[HSE06-D3(BJ)//r²SCAN+rVV10 with a CCSD(T) cluster correction] otherwise H-covered Si(110), reaction P(SiH3)3(g) → P(SiH3)2* + SiH3* (dissociative adsorption) at two bonded surface atoms (bare Si and bare Si), 1.25 nm² cell (remark: r2SCAN+rVV10 missed its lab check on barriers): forward reaction barrier from the adsorbed state = 0.23 eV, transition-state energy relative to the separated reactants = -1.07 eV, activation energy of the reverse reaction = 1.32 eV
[optB88-vdW//r²SCAN+rVV10] hydroxylated m-ZrO₂(-111), bridging OH coverage 4.5 nm⁻², reaction HfCpCl3 → Hf(C5H5)Cl2* + Cl* (HfCpCl3 = trichloro(cyclopentadienyl)hafnium), 1.33 nm² supercell (remark: r2SCAN+rVV10 missed its lab check on barriers; includes a rearrangement of the surface): transition-state energy relative to the adsorbed state = 0.74 eV
[optB88-vdW//r²SCAN+rVV10] amorphous Al2O3 with 7.2 OH per nm², reaction O-H* + AlMe2(OiPr) → O-AlMe(OiPr)* + CH4 (AlMe2(OiPr) = isopropoxodimethylaluminium), 1.11 nm² cell (remark: r2SCAN+rVV10 missed its lab check on barriers; includes a surface proton's move; one patch of a glass that a learned potential made; the slab has a lower form): transition-state energy relative to the adsorbed state = 0.77 eV
[RPBE//r²SCAN+rVV10] low-cristobalite SiO₂(101) with 4.9 single silanol groups per square nanometre, reaction O-HfCl3* + MeNH2 → O-HfCl2(NHMe)* + HCl (co-reactant's ligand exchange; following O-H* + HfCl4 → O-HfCl3* + HCl; the grafted Hf is bonded to one O and one OH of the surface), 1.63 nm² surface cell (remark: r2SCAN+rVV10 missed its lab check on barriers; a lower path may exist; the saddle may be that of another motion): forward reaction barrier from the adsorbed state = 1.60 eV, transition-state energy relative to the separated reactants = 0.90 eV, activation energy of the reverse reaction starting from the adsorbed products = 0.03 eV, max(E_j − E_i) over all states i and later states j of the reaction path, including the desorbed state = 1.60 eV
[RPBE//r²SCAN+rVV10] Ru(0001) slab carrying a complete H adlayer in the fcc hollows, reaction HfCp(NMe2)3 → Hf(C5H5)(NMe2)2* + NMe2* (HfCp(NMe2)3 = (cyclopentadienyl)tris(dimethylamido)hafnium), 1.01 nm² supercell (remark: r2SCAN+rVV10 missed its lab check on barriers; a lower path may exist; a lower, reacted state exists; crowded by its periodic images): transition-state energy relative to the adsorbed state = 2.91 eV
[r²SCAN+rVV10] Cu(111) at zero adsorbate coverage, etch step HF(g) → F (on 3 Cu) + H (on 3 Cu) (HF breaking its H-F bond), 0.88 nm² surface cell (remark: not checked against measurements): intrinsic barrier from the adsorbed state = 0.78 eV, transition-state energy relative to the separated reactants = 0.58 eV, activation energy of the reverse reaction = 1.28 eV
[ωB97M-V//r²SCAN+rVV10] H-covered Si₀.₅Ge₀.₅(001)-2×1, coherently strained to Si (−2.0% in-plane strain), reaction Ge2H6(g) + H* → GeH3* + GeH4(g) (exchange with a surface group; the molecule's Ge atom gives one of its own H atoms to the leaving group, and takes the surface's) at a surface Si atom, 2.36 nm² surface cell (remark: not checked against measurements; a lower path may exist; one random arrangement of the alloy): forward reaction barrier from the adsorbed state = 1.94 eV, transition-state energy relative to the separated reactants = 1.44 eV, activation energy of the reverse reaction starting from the adsorbed products = 1.81 eV, max(E_j − E_i) over all states i and later states j of the reaction path, including the desorbed state = 1.94 eV
[ωB97M-V//r²SCAN+rVV10] β-Si₃N₄(0001), surface coverage 6.0 NH₂ nm⁻² and 6.0 NH nm⁻², reaction N-AlEt2* + NH3 → N-AlEt(NH2)* + C2H6 (co-reactant's ligand exchange; following N-H* + AlEt3 → N-AlEt2* + C2H6; the grafted Al is bonded to one N and two NH2 of the surface), 1.50 nm² surface cell (remark: r2SCAN+rVV10 missed its lab check on barriers; a higher saddle may lie on the way; a lower path may exist): forward reaction barrier from the adsorbed state = 1.74 eV, transition-state energy relative to the separated reactants = 1.40 eV, activation energy of the reverse reaction starting from the adsorbed products = 2.61 eV
[RPBE//r²SCAN+rVV10] clean Ge(111)-2×2 with adatoms, reaction B2H6(g) → BH3* + BH3(g) (dissociative adsorption; one BH3 stays on the Ge rest atom) at an adatom and the nearest rest atom (bare Ge and bare Ge), 1.66 nm² cell (remark: r2SCAN+rVV10 missed its lab check on barriers; the products lie above the transition state; the saddle covers only part of the step): forward reaction barrier from the adsorbed state = 0.34 eV, transition-state energy relative to the separated reactants = 0.50 eV, max(E_j − E_i) over all states i and later states j of the reaction path, including the desorbed state = 1.08 eV
[rev-vdW-DF2//r²SCAN+rVV10] chlorine-covered silicon (001) 2×1 surface, reaction C (second layer) + Si (top layer) → C (top layer) + Si (second layer) (direct exchange between the top two layers; the two bonded atoms swap places directly, with no adatom or vacancy to help), 2.36 nm² surface cell (remark: not checked against measurements): energy barrier = 2.98 eV, reverse activation barrier with an intermediate as starting state = 1.79 eV
[optB88-vdW//r²SCAN+rVV10] amorphous HfO₂ surface with 6.7 OH groups per nm² following the reaction MoOCl₄ → MoOCl₃* + Cl*, reaction MoOCl3* + H2 → MoHCl3(OH)* (with further changes of bonds), 1.19 nm² supercell (remark: not checked against measurements; one patch of a glass that a learned potential made; other bonds change too; the precursor's own reaction is doubtful; the reference surface relaxed to a lower form): transition-state energy relative to the adsorbed state = 1.85 eV, transition-state energy relative to the separated reactants = 1.81 eV, annealed-surface reaction energy, separated reactants to adsorbed products = 0.18 eV
[rev-vdW-DF2//r²SCAN+rVV10] Si(001)-(2×1) with spectator H adatoms and a single As atom buried directly below the reaction site, reaction Ge2H6(g) → GeH3* + GeH3* (dissociative adsorption) at the two atoms of one dimer (bare Si and bare Si), 2.36 nm² surface cell (remark: r2SCAN+rVV10 missed its lab check on barriers): forward reaction barrier from the adsorbed state = 0.68 eV, transition-state energy relative to the separated reactants = 0.26 eV, activation energy of the reverse reaction = 1.95 eV, effective energy barrier (largest climb from any state to any later state on the path) = 0.68 eV
[optB88-vdW//r²SCAN+rVV10] amorphous Ta₂O₅ film surface with an areal OH density of 4.7/nm², reaction O-H* + HfCl4 → O-HfCl3* + HCl, 1.27 nm² supercell (remark: r2SCAN+rVV10 missed its lab check on barriers; a lower path may exist; one patch of a glass that a learned potential made; the slab has a lower form): transition-state energy relative to the adsorbed state = 0.76 eV, transition-state energy relative to the separated reactants = -1.33 eV
[RPBE//r²SCAN+rVV10] Mo(110) surface, no adsorbates or surface termination groups, reaction Ru(dmbd)(CO)3 → Ru(dmbd)(CO)2* + CO* (dissociative adsorption; dmbd = 2,3-dimethylbutadiene), 1.12 nm² surface cell (remark: r2SCAN+rVV10 missed its lab check on barriers): forward reaction barrier from the adsorbed state = 0.36 eV, transition-state energy relative to the separated reactants = -2.01 eV, activation energy of the reverse reaction = 0.19 eV
[r²SCAN+rVV10] Ni(100) at zero adsorbate coverage, etch step HBr(g) → Br (on 4 Ni) + H (on 4 Ni) (HBr breaking its H-Br bond), 0.96 nm² surface cell (remark: not checked against measurements; no saddle was found): ΔE‡ relative to the initial state = 0.00 eV
[rev-vdW-DF2//r²SCAN+rVV10] clean (100)-oriented TiN surface, reaction C6H18NSi2* + H2 → SiMe3(NHSiMe3) + H* at a full inhibitor layer of hexamethyldisilazane (bound by SiMe3(NHSiMe3) → Si2C6H18N* + ½ H2; 1.7 per nm²), 1.78 nm² supercell (remark: r2SCAN+rVV10 missed its lab check on layers' densities and losses): transition-state energy relative to the adsorbed state = 0.47 eV, transition-state energy relative to the separated reactants = 0.42 eV, reaction energy to the adsorbed products, relative to the separated reactants = -0.04 eV, reaction energy between isolated reactants and isolated products = 1.26 eV, desorption energy of the gaseous by-product = 1.30 eV